First-principles data

## AlLa2Mg (#123), (110) surface, film thickness 10.7 Å
vdW-DF-cx results
remark: doubtful: the cells may differ in a second way, such as a distortion that only some of them made, so their differences needn't come from the stated change
WF: 3.11 eV

## Pt3K6Ge2C16N18 (#1), large pair separation
HSE06 results
calculated largest spacing between adjacent energy levels near the Fermi level: 1.548 eV
calculated gap between the highest occupied and lowest unoccupied levels: 1.548 eV
pair binding energy (negative = bound): -0.712 eV

## PdAg2O2 (#12)
r2SCAN+rVV10 results
calculated electronic band gap: 0.64 eV

## Bi2S2Se (Immm), (010) surface, 13.8 Å film
HSE06 results
calculated lowest direct band-gap energy E_dir: 1.614 eV

## NaKRbSb (#164), arsenic on the antimony site, 1 out of 8
HSE06 results
substitutional energy: 0.42 eV

## Heusler AlAu2Sc, neutral gold vacancy, 32-atom cell, chemical potentials of the pure elements
r²SCAN results
E_f: 1.04 eV

## Cd2HgSeTe2 (Cmc21)
Stillinger-Weber (force field) results
remark: without LO-TO splitting
maximum zone-center phonon frequency (no LO-TO splitting): 227 cm⁻¹

## Hf3Zr2CN4 (R3m), neutral C-on-N antisite (site 2 of 4), 30-atom cell
HSE06 results
density of states within about 0.4 eV of the Fermi energy: 0.213 states/eV per atom